Calculated properties

IrAu8 (110) surface [#139], 18.2 Å thick layer by r2SCAN -> surface energy γ 1.09 J m⁻²